Calculated properties

crystal  symmetry  case  functional  remark  result
beta-Si3N4  P63/m  interstitial Pt, charge +1, spin 1/2, about Ci symmetry, nucleus: N with 3 Si at 1.77 Å and 1 Pt at 2.40 Å, 2.4 Å from the atom with the most spin, mean of 4 alike  HSE06 hybrid DFT  -  isotropic ¹⁴N hfcc 17.9 MHz; b(¹⁴N) in A∥ = a + 2b 4.11 MHz; ¹⁴N nuclear quadrupole coupling constant -0.93 MHz; EFG asymmetry (Vxx − Vyy)/Vzz 0.39; Voronoi atomic spin population ρ 0.075 electrons; integrated s spin density inside the atomic PAW sphere 0.006 electrons
Si2N2O  Cmc21  B on Si's site, charge 0, spin 1/2, about C1 symmetry, nucleus: N with 3 Si at 1.71 to 1.75 Å, 2.83 Å from the atom with the most spin  HSE06 hybrid DFT  -  isotropic ¹⁴N hfcc 3.57 MHz; b(¹⁴N) in A∥ = a + 2b 1.84 MHz; ¹⁴N nuclear quadrupole coupling constant -2.18 MHz; EFG asymmetry (Vxx − Vyy)/Vzz 0.16; Voronoi atomic spin population ρ 0.031 electrons; integrated s spin density inside the atomic PAW sphere 0.002 electrons
wurtzite AlN  P6₃mc  P_Al defect, charge +1, spin 1/2, about Cs symmetry, nucleus: N with 1 P at 1.75 Å and 3 Al at 1.93 to 1.98 Å, 1.75 Å from the atom with the most spin, mean of 2 alike  DD-PBE0 on HSE06 geometries  this charge is never the stable one  isotropic ¹⁴N hfcc 55.7 MHz; b(¹⁴N) in A∥ = a + 2b 4.49 MHz; ¹⁴N nuclear quadrupole coupling constant 2.25 MHz; Voronoi atomic spin population ρ 0.110 electrons
4H-SiC  -  N_C–Nᵢ, 4H polytype, charge +1, spin 1/2, on the quasi-cubic site of C, about Cs symmetry, nucleus: N with 4 Si at 1.85 to 1.92 Å, part of the defect, 3.78 Å from the atom with the most spin  HSE06 hybrid DFT  -  isotropic ¹⁴N hfcc 7.10 MHz; b(¹⁴N) in A∥ = a + 2b 0.63 MHz; ¹⁴N nuclear quadrupole coupling constant -0.98 MHz; EFG asymmetry (Vxx − Vyy)/Vzz 0.39; Voronoi atomic spin population ρ 0.012 electrons; integrated s spin density inside the atomic PAW sphere 0.002 electrons
monoclinic ZrO₂  P2₁/c  N_O–Hᵢ, charge +1, spin 1/2, on the O site with 3 Zr at a mean 2.09 Å, about C1 symmetry, nucleus: N with 1 H at 1.03 Å and 3 Zr at 2.21 to 2.37 Å, part of the defect and with the most spin  HSE06 hybrid DFT  this charge is never the stable one  isotropic ¹⁴N hfcc 24.0 MHz; b(¹⁴N) in A∥ = a + 2b 38.1 MHz; ¹⁴N nuclear quadrupole coupling constant 4.83 MHz; EFG asymmetry (Vxx − Vyy)/Vzz 0.79; Voronoi atomic spin population ρ 0.748 electrons; integrated s spin density inside the atomic PAW sphere 0.019 electrons
wurtzite GaN  P6₃mc  V_Ga–V_N, charge -1, spin 1/2, about C1 symmetry, nucleus: N with 3 Ga at 1.92 to 1.93 Å, with the most spin  DD-PBE0 on HSE06 geometries  -  isotropic ¹⁴N hfcc 33.8 MHz; b(¹⁴N) in A∥ = a + 2b 37.3 MHz; ¹⁴N nuclear quadrupole coupling constant 3.96 MHz; Voronoi atomic spin population ρ 0.814 electrons
monoclinic HfO₂  P2₁/c  N_O–N_O, charge +1, spin 1/2, on the O site with 3 Hf at a mean 2.08 Å and the O site with 3 Hf at a mean 2.08 Å, about C1 symmetry, nucleus: N with 1 N at 1.36 Å and 2 Hf at 2.10 to 2.19 Å, part of the defect and with the most spin  DD-PBE0 on HSE06 geometries  -  isotropic ¹⁴N hfcc 24.1 MHz; b(¹⁴N) in A∥ = a + 2b 30.2 MHz; ¹⁴N nuclear quadrupole coupling constant -4.49 MHz; Voronoi atomic spin population ρ 0.600 electrons
h-BN  P6₃/mmc  C_B defect, at the measured lattice, charge 0, spin 1/2, about C3v symmetry, nucleus: N with 3 B at 1.44 to 1.45 Å, 3.24 Å from the atom with the most spin  PBEsol on HSE06 geometries  -  isotropic ¹⁴N hfcc 0.71 MHz; b(¹⁴N) in A∥ = a + 2b 0.12 MHz; ¹⁴N nuclear quadrupole coupling constant 0.16 MHz; Voronoi atomic spin population ρ 0.004 electrons